{"formula": "(100)-oriented Si0.5Ge0.5 with a 2×1 surface whose dimer atoms each carry one F", "case": "etch step F2(g) → F (on a further Ge and a further Si) + F (on the site's neighbour Si), with the surface's Ge-Si parted (the first reaction of F2 near the Ge-Si dimer bond of (*Ge)(*Si)(*SiF)GeF), at a site with one Ge that starts bonded to F at 1.75, Si at 2.40, Si at 2.47 and Ge at 2.44 Å, 1.22 nm² cell", "xc": "r²SCAN+rVV10", "remark": "its k-points omit Γ, so the gap may be too wide; one random arrangement of the alloy", "pre-reaction highest occupied energy level of the slab with respect to vacuum [eV]": -7.05, "vacuum-aligned LUMO level of the starting slab [eV]": -5.64}
{"formula": "(110) surface of silicon with every outermost atom terminated by a single hydrogen atom", "case": "etch step (*Si)(*SiH)2Si• + CF4(g) → (*Si)(*SiH)2SiF + CF3(g) (the dangling bond taking F from CF4), 1.25 nm² supercell", "xc": "r²SCAN+rVV10", "remark": "its k-points omit Γ, so the gap may be too wide", "pre-reaction highest occupied energy level of the slab with respect to vacuum [eV]": -5.07, "vacuum-aligned LUMO level of the starting slab [eV]": -3.87, "vacuum-aligned highest occupied level of the product slab, free of gaseous products [eV]": -5.45}
{"formula": "β-Si3N4(0001) surface with 6.0 NH2/nm² and 6.0 NH/nm²", "case": "reaction Si-N-H* + AlMe3 → Si-N-AlMe2* + CH4 (next cycle's ligand exchange; following N-H* + SiCl4 → N-SiCl3* + HCl and then N-SiCl3* + NH3 → N-SiCl2(NH2)* + HCl and then N-SiCl2(NH2)* + NH3 → N-SiCl(NH2)2* + HCl and then N-SiCl(NH2)2* + NH3 → N-Si(NH2)3* + HCl; the grafted Si is bonded to one NH of the surface), 1.50 nm² surface cell", "xc": "r²SCAN+rVV10", "vacuum-aligned highest occupied eigenvalue of the slab in the final state without any gas-phase product [eV]": -4.96, "vacuum-referenced LUMO level of the slab after the step and desorption of any gaseous product [eV]": -0.98, "difference in surface-normal dipole per cell, reacted surface without any gaseous product minus the step's starting surface (positive towards the vacuum) [e Å]": -0.52}
{"formula": "hydroxylated monoclinic HfO2(-111), with 2.3 terminal OH, 2.3 bridging OH and 2.3 H2O per nm²", "case": "reaction O-H* + TiCl4 → O-TiCl3* + HCl (first ligand exchange), 1.31 nm² cell", "xc": "r²SCAN+rVV10", "vacuum-aligned highest occupied eigenvalue of the initial slab [eV]": -6.56, "E_LUMO − E_vac of the slab before reaction [eV]": -1.74}
{"formula": "NH2/H-terminated GaN(10-10) (one NH2 per surface Ga, one H per surface N)", "case": "reaction N-H* + InMe3 → N-InMe2* + CH4 (first ligand exchange), 0.99 nm² surface cell", "xc": "r²SCAN+rVV10", "vacuum-aligned highest occupied eigenvalue of the slab in the final state without any gas-phase product [eV]": -5.13, "vacuum-referenced LUMO level of the slab after the step and desorption of any gaseous product [eV]": -3.10, "difference in surface-normal dipole per cell, reacted surface without any gaseous product minus the step's starting surface (positive towards the vacuum) [e Å]": -0.31}
{"formula": "bare (110)-oriented rutile GeO2 surface", "case": "etch step COF2(g) → COF (on 1 O) + F (on 1 Ge) (COF2 breaking its C-F bond), 1.07 nm² supercell", "xc": "r²SCAN+rVV10", "remark": "sensitive to the slab's thickness", "pre-reaction highest occupied energy level of the slab with respect to vacuum [eV]": -8.28, "vacuum-aligned LUMO level of the starting slab [eV]": -6.02, "transition-state shift in the cell's outward dipole moment, referenced to the surface before the step [e Å]": 0.06}
{"formula": "amorphous SiO2 with 4.1 × 10¹⁴ OH groups/cm²", "case": "reaction O-H* + O-Sn(iPr)(NMe2)2* → (O)2Sn(iPr)(NMe2)* + HNMe2 (later ligand exchange; following O-H* + Sn(iPr)(NMe2)3 → O-Sn(iPr)(NMe2)2* + HNMe2; the grafted Sn is bonded to one O of the surface), 1.45 nm² surface cell", "xc": "r²SCAN+rVV10", "remark": "may be largely strain; one patch of a glass that a learned potential made", "vacuum-aligned highest occupied eigenvalue of the slab in the final state without any gas-phase product [eV]": -5.41, "vacuum-referenced LUMO level of the slab after the step and desorption of any gaseous product [eV]": -2.03, "difference in surface-normal dipole per cell, reacted surface without any gaseous product minus the step's starting surface (positive towards the vacuum) [e Å]": -0.44}
{"formula": "hydroxylated α-Al2O3(0001), with 15.3 bridging OH per nm²", "case": "reaction O-Zr(NMe2)3* + H2O → O-Zr(NMe2)2(OH)* + HNMe2 (co-reactant's ligand exchange; following O-H* + Zr(NMe2)4 → O-Zr(NMe2)3* + HNMe2; the grafted Zr is bonded to one O and two OH of the surface), 1.37 nm² cell", "xc": "r²SCAN+rVV10", "vacuum-aligned highest occupied eigenvalue of the initial slab [eV]": -4.54, "E_LUMO − E_vac of the slab before reaction [eV]": -0.97, "vacuum-aligned highest occupied eigenvalue of the slab in the final state without any gas-phase product [eV]": -4.84, "vacuum-referenced LUMO level of the slab after the step and desorption of any gaseous product [eV]": -1.01}
{"formula": "clean Si(001)-2×1, strained by −1.5% in its plane", "case": "neutral As atom on Si's site, 2.29 nm² surface cell", "xc": "r²SCAN+rVV10", "remark": "a carrier lies partly on the slab's underside; its k-points omit Γ, so the gap may be too wide", "highest occupied level of the slab (with As in the fourth atomic layer (between the dimer rows), relative to vacuum) [eV]": -4.84, "lowest unoccupied level of the slab (with As in the fourth atomic layer (between the dimer rows), relative to vacuum) [eV]": -4.68, "highest occupied level of the slab (with As in the fourth atomic layer (under a dimer row), relative to vacuum) [eV]": -4.86, "lowest unoccupied level of the slab (with As in the fourth atomic layer (under a dimer row), relative to vacuum) [eV]": -4.67}
{"formula": "unpassivated β-Ga2O3 (010) surface", "case": "etch step *Ga + *OH + HCl(g) → *Ga-Cl + H2O(g) (HCl turning OH into H2O; once the site has reacted with 1 HCl), 1.37 nm² supercell", "xc": "r²SCAN+rVV10", "remark": "the surface is metastable, as it has a lower form", "vacuum-aligned highest occupied level of the product slab, free of gaseous products [eV]": -6.74, "E_LUMO − E_vac of the slab (after the step, any gaseous product desorbed) [eV]": -4.89, "shift in the out-of-plane dipole per cell relative to the pre-step surface (positive toward vacuum, after reaction and loss of any volatile product) [e Å]": -0.15}
{"formula": "clean InP(110)", "case": "reaction Ga(CH3)3(g) → Ga(CH3)2* + CH3* (dissociative adsorption; Ga(CH3)2 goes to the P atom and CH3 to the In atom) at two top atoms that face each other across a trough (bare In and bare P), 1.47 nm² cell", "xc": "r²SCAN+rVV10", "remark": "its k-points omit Γ, so the gap may be too wide", "vacuum-aligned highest occupied eigenvalue of the initial slab [eV]": -5.61, "E_LUMO − E_vac of the slab before reaction [eV]": -3.66}